- clean Cu(111), C atom (in C6H15InN; bonded to 3 H and In) of reacted (3-dimethylaminopropyl)dimethylindium (split into C6H15InN (on Cu) and CH3 (on Cu)), coverage 1.14 per nm²: PBEsol ΔSCF on r²SCAN+rVV10 geometries (remark: not checked against measurements; other products may be lower) core-level C 1s binding-energy shift (relative to C bonded to 3 H and In in gaseous InMe2(dmp), after adding the adsorbate-free surface's work function) -0.46 eV
- clean Ir(111), C atom (in C6H5CoO; bonded to O and Co, and to Ir of the surface) of the adsorbed product of the step CoCp(CO)2 → Co(C5H5)(CO)* + CO*, coverage 0.98 per nm²: r²SCAN ΔSCF on r²SCAN+rVV10 geometries (remark: not checked against measurements; the product may have lower forms) shift in carbon 1s binding energy from that of carbon bonded to oxygen and cobalt in dicarbonyl(cyclopentadienyl)cobalt vapour, once the work function of the surface without the adsorbate is added -1.62 eV, initial-state part of the C 1s shift (relative to C bonded to O and Co in gaseous CoCp(CO)2, after adding the adsorbate-free surface's work function) 1.23 eV, final-state (screening) part of the C 1s shift (relative to C bonded to O and Co in gaseous CoCp(CO)2, after adding the adsorbate-free surface's work function) -2.85 eV
- Si(100)-(2×1):F with F–Si–Si–F dimers, C atom (in C5H13AlO; bonded to 3 H and Al; one of 2 alike) of reacted AlMe2(OiPr) (turned into C5H13AlFO (with F from the slab, on Si)), coverage 0.85 per nm²: r²SCAN ΔSCF on r²SCAN+rVV10 geometries (remark: not checked against measurements; other products may be lower) C 1s BE shift from the gas-phase DMAI value for C with bonds to 3 H and Al -0.75 eV, initial-state part of the C 1s shift (relative to C bonded to 3 H and Al in gaseous AlMe2(OiPr)) 0.52 eV, final-state (screening) part of the C 1s shift (relative to C bonded to 3 H and Al in gaseous AlMe2(OiPr)) -1.27 eV
- hydroxyl-terminated bixbyite In2O3(111) with 3.4 bridging OH groups per square nanometer, C atom (in CH3O3S; bonded to 3 H and S) of the adsorbed product of the step OH* + MeSO3H → O3SMe* + H2O, coverage 0.56 per nm²: PBEsol ΔSCF on r²SCAN+rVV10 geometries (remark: not checked against measurements; the product may have lower forms) C 1s core-level shift (CLS) referenced to C with 3 H and one S as bonded neighbors in the free methanesulfonic acid molecule -1.34 eV
- amorphous SiO2 surface at a coverage of 4.1 Si-CH3 groups per nm², C atom (in a molecule with no bond to the surface; bonded to 3 H and C; one of 4 alike) of intact adsorbed SiH2(NEt2)2, coverage 0.69 per nm²: HSE06 ΔSCF on r²SCAN+rVV10 geometries (remark: not checked against measurements; one small patch, and a learned potential made the glass) core-level C 1s binding-energy shift (relative to C bonded to 3 H and C in gaseous SiH2(NEt2)2) -1.09 eV
- clean W(110), C atom (in C8H13Pt; bonded to H, 2 C and Pt) of reacted Pt(MeCp)Me3 (split into C8H13Pt (on W) and CH3 (on W)), coverage 0.88 per nm²: PBEsol ΔSCF on r²SCAN+rVV10 geometries (remark: not checked against measurements; other products may be lower) core-level C 1s binding-energy shift (relative to C bonded to H, 2 C and Pt in gaseous Pt(MeCp)Me3, 1.42, 1.43 and 2.33 Å from its heavy neighbours, after adding the adsorbate-free surface's work function) -0.75 eV
- hydroxylated α-Al2O3(0001) surface with 15.3 bridging OH groups per nm², C atom (in C10H14IrO4; bonded to O and 2 C; C-O 1.25 Å, C-C 1.42 to 1.51 Å; one of 2 alike) of the adsorbed product of the step O-H* + Ir(acac)3 → O-Ir(acac)2* + Hacac, coverage 0.73 per nm²: r²SCAN ΔSCF on r²SCAN+rVV10 geometries (remark: not checked against measurements; the product may have lower forms) core-level C 1s binding-energy shift (relative to C bonded to O and 2 C in gaseous Ir(acac)3) -1.04 eV, initial-state part of the C 1s shift (relative to C bonded to O and 2 C in gaseous Ir(acac)3) -0.55 eV, final-state (screening) part of the C 1s shift (relative to C bonded to O and 2 C in gaseous Ir(acac)3) -0.49 eV
- hydroxylated monoclinic HfO2(-111), with 2.3 terminal OH and 2.3 bridging OH per nm², C atom (bonded to 3 H and C; one of 2 alike) of intact adsorbed tricarbonyl(2,3-dimethylbutadiene)ruthenium, coverage 0.76 per nm²: HSE06 ΔSCF on r²SCAN+rVV10 geometries (remark: not checked against measurements) core-level C 1s binding-energy shift (relative to C bonded to 3 H and C in gaseous Ru(dmbd)(CO)3) -0.61 eV
- (111)-oriented CoSi2 with a bare surface ending in the atomic planes Si, Co, Si, C atom (bonded to 3 H and Al; one of 2 alike) of intact adsorbed AlMe2(OiPr), coverage 0.91 per nm²: RPBE ΔSCF on r²SCAN+rVV10 geometries (remark: not checked against measurements; at best metastable, as a reacted form is lower) C 1s BE shift referenced to C with 3 H and one Al as bonded neighbours in Me2Al(OiPr) vapour, after addition of the adsorbate-free substrate's work function -1.78 eV
- pristine NiSi(010) in the Pnma setting with b as the smallest lattice parameter, C atom (in CF; bonded to F, and to 2 Si and Ni of the surface) of reacted CF2 (split into CF (on Ni and Si) and F (on Si)), coverage 0.89 per nm²: PBEsol ΔSCF on r²SCAN+rVV10 geometries (remark: not checked against measurements; the thin slab distorts; the surface is metastable, as it has a lower form; other products may be lower) work-function-corrected C 1s binding energy shift vs. C with 2 bonded F neighbours in CF2 vapour (Φ of the adsorbate-free surface added) -8.81 eV
- clean Mo(110), C atom (bonded to 2 H and 2 C; one of 2 alike) of intact adsorbed 3-hexyne, coverage 0.89 per nm²: r²SCAN ΔSCF on r²SCAN+rVV10 geometries (remark: not checked against measurements) core-level C 1s binding-energy shift (relative to C bonded to 2 H and 2 C in gaseous hexyne, after adding the adsorbate-free surface's work function) -1.77 eV, initial-state part of the C 1s shift (relative to C bonded to 2 H and 2 C in gaseous hexyne, after adding the adsorbate-free surface's work function) 1.02 eV, final-state (screening) part of the C 1s shift (relative to C bonded to 2 H and 2 C in gaseous hexyne, after adding the adsorbate-free surface's work function) -2.79 eV
- clean Ru(0001), C atom (bonded to H and 2 C, and to Ru of the surface) of intact adsorbed (benzene)(1,3-cyclohexadiene)ruthenium, coverage 0.99 per nm²: PBEsol ΔSCF on r²SCAN+rVV10 geometries (remark: not checked against measurements; partly dissociated, with a bond stretched by over 18%; at best metastable, as a reacted form is lower) core-level C 1s binding-energy shift (relative to C bonded to H, 2 C and Ru in gaseous Ru(C6H6)(chd), 1.42, 1.42 and 2.21 Å from its heavy neighbours, after adding the adsorbate-free surface's work function) -1.47 eV
- clean Rh(111), C atom (bonded to 3 H and Al) of intact adsorbed AlMe2(OiPr), coverage 1.01 per nm²: PBEsol ΔSCF on r²SCAN+rVV10 geometries (remark: not checked against measurements; partly dissociated, with a bond stretched by over 18%; at best metastable, as a reacted form is lower) C 1s BE shift referenced to C with 3 H and one Al as bonded neighbours in Me2Al(OiPr) vapour, after addition of the adsorbate-free substrate's work function -1.12 eV
- clean Pt(111), C atom (in C5MoO5; bonded to O and Mo, and to Pt of the surface; one of 3 alike) of the adsorbed product of the step Mo(CO)6 → Mo(CO)5* + CO*, coverage 0.94 per nm²: r²SCAN ΔSCF on r²SCAN+rVV10 geometries (remark: not checked against measurements; the program warned about the relaxation's electronic state; the product may have lower forms) C 1s core-level shift (work function of the adsorbate-free surface added) with respect to C bound to O and Mo in gaseous molybdenum hexacarbonyl -2.19 eV, initial-state part of the C 1s shift (relative to C bonded to O and Mo in gaseous hexacarbonylmolybdenum, after adding the adsorbate-free surface's work function) 0.37 eV, final-state (screening) part of the C 1s shift (relative to C bonded to O and Mo in gaseous hexacarbonylmolybdenum, after adding the adsorbate-free surface's work function) -2.56 eV
- bare TiN(100), C atom (bonded to 3 H and C) of intact adsorbed BuNH2, coverage 0.86 per nm²: PBEsol ΔSCF on r²SCAN+rVV10 geometries (remark: not checked against measurements; the hole is probably overscreened in this small cell) core-level C 1s binding-energy shift (relative to C bonded to 3 H and C in gaseous BuNH2, after adding the adsorbate-free surface's work function) -1.54 eV
- SiO2/4H-SiC (polar faces, model 4), C atom (bonded to 1 C at 1.53 Å and 3 Si at 1.98 to 1.99 Å; 1.6 Å from the defect's centre; 3.2 Å into the 4H-SiC from the interface at the C face (000-1) of 4H-SiC) at a Si vacancy (charge +2; 3.9 Å into the 4H-SiC from the interface at the C face (000-1) of 4H-SiC) in a stack: PBEsol ΔSCF on HSE06 geometries (remark: atoms' shifts narrowly missed their lab check; one small model of the interface; atoms move off their sites) defect-induced shift in the C 1s binding energy of the same atom 1.64 eV, initial-state term of ΔEB(C 1s) relative to the same atom in the defect-free model 1.84 eV, contribution of final-state screening to the carbon 1s XPS shift compared with the same atom without the defect -0.20 eV
- bare RuAl(110), C atom (bonded to H, 2 C and Ru, and to Ru of the surface) of intact adsorbed Ru(EtCp)2, coverage 1.00 per nm²: r²SCAN ΔSCF on r²SCAN+rVV10 geometries (remark: not checked against measurements; partly dissociated, with a bond stretched by over 18%; at best metastable, as a reacted form is lower) C 1s chemical shift ΔEb against C with H, 2 C and Ru neighbours (the heavy ones at 1.43, 1.43 and 2.18 Å) in Ru(EtCp)2 vapour, corrected by adding the work function of the adsorbate-free substrate -0.26 eV, initial-state part of the C 1s shift (relative to C bonded to H, 2 C and Ru in gaseous Ru(EtCp)2, 1.43, 1.43 and 2.18 Å from its heavy neighbours, after adding the adsorbate-free surface's work function) 2.19 eV, final-state (screening) part of the C 1s shift (relative to C bonded to H, 2 C and Ru in gaseous Ru(EtCp)2, 1.43, 1.43 and 2.18 Å from its heavy neighbours, after adding the adsorbate-free surface's work function) -2.45 eV
- clean NiAl(110) slab, C atom (bonded to 3 H, and to Al and 2 Ni of the surface) of intact adsorbed CH3, coverage 1.08 per nm²: PBEsol ΔSCF on r²SCAN+rVV10 geometries (remark: not checked against measurements) work-function-corrected C 1s binding energy shift vs. C with 4 bonded H neighbours in CH4 vapour (Φ of the adsorbate-free surface added) -1.85 eV
- hydroxylated m-ZrO2(-111) at a bridging OH coverage of 4.5 nm⁻², C atom (in C2H5S; bonded to 2 H, C and S) of reacted EtSH (split into C2H5S (on Zr) and H (on O)), coverage 0.75 per nm²: PBEsol ΔSCF on r²SCAN+rVV10 geometries (remark: not checked against measurements; other products may be lower) core-level C 1s binding-energy shift (relative to C bonded to 2 H, C and S in gaseous EtSH) -1.95 eV
- 4H-SiC, pair made of a C vacancy defect and a C vacancy defect, 4H polytype, charge 0, on the C site with 4 Si at 1.89 Å, atom: C with 4 Si at 1.87 to 1.93 Å, 3.0 Å from the defect: r²SCAN ΔSCF (remark: such values missed their lab check) C 1s XPS chemical shift vs. the equivalent site in the defect-free crystal 0.21 eV, C 1s core-level binding energy shift relative to the average over C sites in the perfect crystal 0.24 eV, C 1s initial-state CLS vs. the equivalent site in defect-free bulk 0.34 eV, final-state contribution to the C 1s core-level shift relative to the same site in the perfect crystal -0.13 eV
- hydroxylated wurtzite ZnO(0001), with 5.6 bridging OH per nm², C atom (bonded to N and 2 C) of intact adsorbed aniline, coverage 0.92 per nm²: PBEsol ΔSCF on r²SCAN+rVV10 geometries (remark: not checked against measurements; the slab has an unscreened polarization field; a bond of the surface opens) C 1s binding energy shift vs. C bound to N and 2 C in gaseous aniline -1.69 eV
- bare cubic TaN(100), distorted, C atom (in C5H7O; bonded to 2 C, and to Ta of the surface) of reacted acetylacetone (enol) (split into C5H7O (on Ta) and OH (on Ta)), coverage 0.65 per nm²: PBEsol ΔSCF on r²SCAN+rVV10 geometries (remark: not checked against measurements; the thin slab distorts; the surface is metastable, as it has a lower form; the slab is probably too thin, so it may be 0.4 eV off; other products may be lower) core-level C 1s binding-energy shift (relative to C bonded to O and 2 C in gaseous Hacac, 1.31, 1.38 and 1.49 Å from its heavy neighbours, after adding the adsorbate-free surface's work function) -6.39 eV
- bare anatase TiO2(101), C atom (in C5HF6O2; bonded to 3 F and C; one of 2 alike) of reacted hexafluoroacetylacetone (enol) (split into C5HF6O2 (on Ti) and H (on O)), coverage 0.86 per nm²: HSE06 ΔSCF on r²SCAN+rVV10 geometries (remark: not checked against measurements; other products may be lower) C 1s core-level shift with respect to the C atom of gaseous hexafluoroacetylacetone that is bonded to 3 F and C and lies 1.32, 1.34, 1.35 and 1.54 Å from its heavy neighbours -1.12 eV